Calculated properties

formula  symmetry  system  measured  method  remark  result
RuPdAs  F-43m, No. 216  (110)-oriented surface, slab thickness = 6.1 Å  -  PET-MAD-S 1.6 (machine-learned potential)  -  surface energy 1.61 J/m²
Pb2CdO2I2  -  N_O in a sheet, on 1 of 10 sublattice sites  -  r2SCAN+rVV10  -  electron affinity 5.08 eV
Zr3GeO8  I-42m, No. 121  Rh_Zr (8-fold site), on 1 of 6 sublattice sites  -  sX-LDA  -  calculated gap between filled and empty levels 1.690 eV; net spin moment of the cell 1 μB; largest spin moment on one atom 0.859 μB
NaGeP  P63mc  -  -  r2SCAN+rVV10  -  hole mass (harmonic mean over directions) 0.434 m_e
Cu2CoIrS4  Pm, No. 6  -  -  LDA+U  -  mean electron mass 0.44 electron masses
LaAg2Zn2  I4/mmm, No. 139  (100)-oriented surface, slab thickness = 4.3 Å  -  DFT-LDA  doubtful: it includes the strain energy of another functional's geometry  surface energy 1.13 J/m²
Zr2SnPtS8  P-3m1  V substituting for Pt, 1 in 4  -  DD-RSH-CAM  -  net spin moment of the cell 1 μB; largest spin moment on one atom 1.983 μB
Hf2CoN2  I4/mmm  -  -  r2SCAN meta-GGA  -  energy of formation -1.52 eV per atom
ordered SrZr0.5Ti0.5O3  I4/m, No. 87  (100)-oriented surface, slab thickness = 8.4 Å  -  HSE06 hybrid DFT  -  calculated band gap 4.49 eV
ordered Sr2PCl0.5Br0.5  P2/m, No. 10  neutral Li_i, 32-site supercell  -  TASK  doubtful: the moment doesn't fit the electron count, so bands are partly filled on this k-mesh  net spin moment of the cell 0.667 μB; largest spin moment on one atom 0.019 μB
MoVSn2S8  P3m1, No. 156  -  -  rVV10  -  density of states within about 0.4 eV of the Fermi level 0.268 states/eV per atom; largest spin moment on one atom 1.024 μB
Al3PAs2  Imm2  -  -  GW (G₀W₀@PBE)  -  calculated band gap 2.05 eV
CePtIn  P-62m, No. 189  -  band gap 0 eV (a metal, no gap)  HSE06 hybrid DFT  -  calculated band gap 0.00 eV
In2Ga3AlSb6  Pm, No. 6  neutral V_Ga (site 2 of 3), 24-site supercell  -  DFT-LDA  -  calculated gap between filled and empty levels 0.000 eV
TiPt2Al  -  (110)-oriented slab, thickness ≈ 8 Å, Sn substituted for the outermost Al  -  HSE12s  -  density of states within about 0.2 eV of the Fermi level 0.485 states/eV per atom
Mg3ScNi4  P4/mmm, No. 123  (110)-oriented surface, slab thickness = 4.4 Å  -  r2SCAN meta-GGA  -  mean distance to the nearest neighbour 2.494 Å; distance between the film's outermost nuclei 3.139 Å; shortest distance between two atoms 2.469 Å